vdW-DF-cx gives Cu3Sn (space group P63/mmc) (remark: doubtful: it includes the strain energy of another functional's geometry) a formation energy of -0.03 eV per atom. In the lab, Cu3Sn (ε) shows a formation enthalpy of -30 kJ/mol.
PW91 predicts that SiGe (space group R-3m) has a formation energy of 0.03 eV per atom.
revPBE gives ZrTiGe2O8 (space group Immm) (remark: doubtful: it includes the strain energy of another functional's geometry) a formation energy of -2.17 eV per atom.
PBEsol gives In4GaAlN6 (space group Cm) a formation energy of -0.36 eV per atom.
vdW-DF-C09 predicts that rock-salt TiN (space group Fm-3m) (remark: doubtful: it includes the strain energy of another functional's geometry) has a formation energy of -2.26 eV per atom. Experiment gives it a formation enthalpy of -332.2 kJ/mol (rock-salt, 298 K).
PBEsol gives Ta2W4C5N (space group Cm) a formation energy of -0.36 eV per atom.
RPBE gives In4Te2SeS (space group Pm) (remark: doubtful: it includes the strain energy of another functional's geometry) a formation energy of -0.40 eV per atom.
PBE predicts that RuIr (space group P4/mmm) has a formation energy of -0.03 eV per atom.
LDA gives Ti4Al2CN (space group P-3m1) (remark: doubtful: it includes the strain energy of another functional's geometry) a formation energy of -1.11 eV per atom.
LDA gives wurtzite CdS (space group P63mc) (remark: doubtful: it includes the strain energy of another functional's geometry) a formation energy of -0.67 eV per atom. In the lab, it shows a formation enthalpy of -161.9 kJ/mol (single crystal, 298 K).
LDA predicts that InGaNAs (space group R3m) has a formation energy of -0.19 eV per atom.
PET-OMat-S (machine-learned potential) predicts that Al3GaSbAs3 (space group R3m) has a formation energy of -0.34 eV per atom.
PET-OMat-S (machine-learned potential) predicts that In2GaPAs2 (space group P3m1) has a formation energy of -0.23 eV per atom.
PBE gives Ta2VC3 (space group Immm) (remark: doubtful: it includes the strain energy of another functional's geometry) a formation energy of -0.56 eV per atom.
LDA predicts that TiMnIr2Br12 (space group C2) (remark: doubtful: it includes the strain energy of another functional's geometry) has a formation energy of -0.92 eV per atom.
PBE gives a sheet of BiTaSe4 (space group Cm) (1 layer) (remark: doubtful: it includes the strain energy of another functional's geometry) a formation energy of -0.42 eV per atom.